formula & space group & system & experiment & functional & result \\
\hline
CsAlSeI₂ & Immm & - & - & r²SCAN+rVV10 & density 4.08 g/cm³; energy above competing phases 17 meV/atom; cohesive energy 3.29 eV/atom \\
TlCr5S8 & C2/m & - & - & DFT (r2SCAN) & density 4.61 g/cm³; energy above competing phases -6 meV/atom; cohesive energy 4.10 eV/atom \\
NbNCl & Pmmn & - & - & r²SCAN+rVV10 & density 4.51 g/cm³; energy above competing phases 26 meV/atom; cohesive energy 5.70 eV/atom; states at Fermi level 0.25 per eV per atom \\
CaF2 & Fm-3m & - & density = 3.18 g/cm³ (cubic, 293 K), cohesive energy = 1548 kJ/mol (enthalpy of atomization) & r²SCAN+rVV10 & density 3.26 g/cm³; energy above competing phases -1385 meV/atom; cohesive energy 5.62 eV/atom \\
SrPd₂Tl & R3̄m & non-spin-polarized & - & DFT (r2SCAN) & density 8.63 g/cm³; cohesive energy 3.55 eV/atom; states at Fermi level 0.45 per eV per atom \\
Ca₃La₃AlBi₂ & P6̄2m & - & - & DFT (r2SCAN) & density 5.27 g/cm³; energy above competing phases 102 meV/atom; cohesive energy 3.54 eV/atom; states at Fermi level 0.56 per eV per atom \\
CsNaBaO₂ & P3̄m1 & - & - & rev-vdW-DF2 & density 4.85 g/cm³; energy above competing phases 7 meV/atom \\
In₂SnTe₂ & R3̄m & - & - & r²SCAN+rVV10 & density 6.46 g/cm³; energy above competing phases 75 meV/atom; cohesive energy 3.03 eV/atom; states at Fermi level 0.17 per eV per atom \\
NiTi3S6 & R-3 & - & - & DFT (PBE) & density 3.86 g/cm³; energy above competing phases 2 meV/atom; cohesive energy 5.11 eV/atom; states at Fermi level 0.35 per eV per atom \\
LiCr₄MoS₈ & P2/m & - & - & DFT (r2SCAN) & density 3.88 g/cm³; energy above competing phases 47 meV/atom; cohesive energy 4.24 eV/atom \\
Nb6OsPt & Pm-3 & - & - & DFT (r2SCAN) & density 11.39 g/cm³; energy above competing phases -17 meV/atom; cohesive energy 6.95 eV/atom; states at Fermi level 0.57 per eV per atom \\
Mn₃NiSi₄ & R3 & non-spin-polarized & - & DFT (r2SCAN) & density 6.30 g/cm³; cohesive energy 4.41 eV/atom; states at Fermi level 0.806 per eV per atom \\
Ba3MnTc2O9 & R-3m & - & - & PBE+U & density 6.33 g/cm³ \\
Al₅CrO₆(OH)₆ & Cm & - & - & r²SCAN+U & density 3.26 g/cm³; energy above competing phases 11 meV/atom \\
CsZnScSe3 & Cmcm & - & - & r²SCAN+rVV10 & density 4.83 g/cm³; cohesive energy 4.02 eV/atom \\
BaMg₂P₂ & I4/mmm & - & - & DFT (r2SCAN) & density 3.41 g/cm³; energy above competing phases 31 meV/atom; cohesive energy 3.55 eV/atom \\
KLiZn₂P₂ & P3̄m1 & - & - & DFT (PBE) & density 3.30 g/cm³; energy above competing phases 39 meV/atom; cohesive energy 2.43 eV/atom \\
Ba₂CoTaO₆ & Fm3̄m & non-spin-polarized & - & r²SCAN+U & density 8.04 g/cm³ \\
RbMn₂CuAs₂ & I4/mmm & - & - & r²SCAN+rVV10 & density 4.89 g/cm³; energy above competing phases 79 meV/atom; cohesive energy 3.41 eV/atom \\
Ta₂W₃Os₄ & Cmcm & non-spin-polarized & - & DFT (r2SCAN) & density 19.71 g/cm³; cohesive energy 8.01 eV/atom; states at Fermi level 0.70 per eV per atom \\
CaIrSb & P6̄2m & - & - & DFT (r2SCAN) & density 9.24 g/cm³; cohesive energy 4.61 eV/atom; states at Fermi level 0.37 per eV per atom \\
iron(II,III) oxide (Fe₃O₄) & Cm & - & Fe3O4 (cubic, Fd-3m): density = 5180 kg/m³ (293 K) & r²SCAN+U & density 5.08 g/cm³ \\
LiLuMgAg & F4̄3m & - & - & DFT (r2SCAN) & density 6.21 g/cm³; cohesive energy 2.62 eV/atom; states at Fermi level 0.91 per eV per atom \\
Gd₂Ru₂In & Immm & - & - & DFT (r2SCAN) & density 9.64 g/cm³; cohesive energy 4.98 eV/atom; states at Fermi level 0.68 per eV per atom \\